[r2SCAN+rVV10] CuAu₂TaTe₄ [#23]: magnetization M = 0.00 Bohr magnetons per atom
[r²SCAN] LaCuS2 [P21/c]: magnetization M = 0.00 Bohr magnetons per atom
[r²SCAN] Pt2Ti9N8 [R-3m]: magnetization M = 0.00 Bohr magnetons per atom
[r²SCAN] Ir₂Ga₂Al [#71]: magnetization M = 0.00 Bohr magnetons per atom
[r²SCAN] PdPtSe₂ [#14]: magnetization M = 0.00 Bohr magnetons per atom
[r²SCAN] PdPt₂Cu₃Ag₁₂Au₁₈ [#164]: magnetization M = 0.00 Bohr magnetons per atom
[HSE06] TbS2 [P21/c] (remark: 4f moments left out): magnetization M = 0.00 Bohr magnetons per atom
[r2SCAN+rVV10] Ga₄Al₅Sb₉ [#5]: magnetization M = 0.00 Bohr magnetons per atom